DFT results

Formula, Case, Functional, Remark, Result
the first transition state in the aqueous cleavage of the Si-H bond of SiH(GeH3)F-H (a cluster model of SiGe) by HF, "3 further explicit waters, etchant at 1 mol/L, associative path; at this point: Si-F forms", B3LYP-D4/C-PCM, -, "r(Si–H_leaving) 1.477 angstrom; absolute value of the imaginary frequency 81 cm⁻¹; d(Si–F) of the forming bond 2.346 angstrom; ∠(forming bond, bond to LG) 77 degrees"
gaseous FeF(CO)2⁻, "triplet, anion of: dicarbonylfluoroiron", r²SCAN-D4//ωB97X-D3(BJ), "the singlet is spin-contaminated, so the true gap may differ much", singlet–triplet electronic energy gap (E_S − E_T) 0.29 eV
"m-HfO2 (110) slab in vacuum (P21/c, 16 cation layers)", clean slab, r²SCAN+rVV10, not checked against measurements, "distance between cation planes 7 and 8, counting inward from the surface (average of top and bottom faces) 1.500 angstrom; distance between cation planes 8 and 9, counting inward from the surface (average of top and bottom faces) 2.104 angstrom"
oxygen-deficient Be-doped rutile TiO2 (1 Ti-site Be and 1 O vacancy in 8 f.u.), "most stable ordering identified (P1), optimized at zero stress, undistorted rutile axes labeled so that a ≤ b", r²SCAN+rVV10, "not checked against measurements; from finite fields, so perhaps 2-3% low", optical dielectric constant along the a axis 5.25; b-axis optical permittivity 5.22; c-axis electronic dielectric constant 5.98
the reaction CH3C(C)CH2* → CH3C(C)CH* + H* on Ru(0001), -, optB88-vdW//rev-vdW-DF2, not checked against measurements, ΔE_rxn (species adsorbed separately) -0.20 eV
"hydroxylated ZrO2(-111) in the monoclinic phase, with 4.5 bridging OH/nm²", "dicarbonyl(methylcyclopentadienyl)(nitrosyl)molybdenum adsorbed, supercell area 1.33 nm², p_gas = 10 Pa", transition-state theory on r²SCAN+rVV10, not checked against measurements, "common logarithm of the fraction of sites occupied by the intact molecule at equilibrium at 250 °C, disregarding reactions -5.4"
hydroxyl-covered (0001) face of alpha-Al2O3 bearing 15.3 bridged OH groups per square nanometre, "C atom (in C10H14IrO4; bonded to O and 2 C; C-O 1.28 Å, C-C 1.40 to 1.50 Å; one of 2 alike) of the adsorbed product of the step O-H* + Ir(acac)3 → O-Ir(acac)2* + Hacac, 0.73 nm⁻² coverage", r²SCAN+rVV10, the product may have lower forms, Δz above the uppermost heavy atom of the adsorbate-free surface 3.0 angstrom
monoclinic (P21/c) HfO2 with Si on 6.25% of the cation sites, "clamped to the polar phase's (111) plane at -2% biaxial strain, in its own lowest orientation, one quasi-random Hf30Si2O64 cell", DFT (r2SCAN), not checked against measurements; the monoclinic phase is strongly distorted, shortest pseudocubic lattice parameter 5.005 angstrom; intermediate-length cell edge in the pseudocubic setting 5.139 angstrom; maximum pseudocubic lattice parameter 5.362 angstrom
the gas-phase ion-pair formation e⁻ + AlCl(NHtBu) → AlCl⁻ + NHtBu⁺ (rearranged) + e⁻, -, PBE0-D3(BJ)//ωB97X-D3(BJ), not checked against measurements, thermodynamic energy threshold E_thr at 0 K 6.94 eV
isolated neutral C–W atom pair, lowest-energy spin-unrestricted solution found, scalar-relativistic MP2, unlike r2SCAN's, net number of unpaired electrons at 0.6 Å 0.00; net number of unpaired electrons at 0.7 Å 0.00; net number of unpaired electrons at 0.8 Å 4
"O2 adsorbate on a fluorinated wurtzite-type ZnO(10-10) slab, 11.9 F atoms/nm²", "not dissociated, surface concentration 0.75E14 cm-2", RPBE-D3//r²SCAN+rVV10, "not checked against measurements; the surface is metastable, as it has a lower form", "adsorption energy, defined as E(adsorbate/surface) − E(surface) − E(free adsorbate) -0.11 eV"
Ge interstitial in a-Al2O3, "total charge +1, E_F halfway between the band edges, sample mean over cells with the metal at each cell's lowest-energy site", DD-PBE0 on r²SCAN geometries, not checked against measurements; a learned potential made the glass, dissolution energy with respect to a free Ge atom -1.69 eV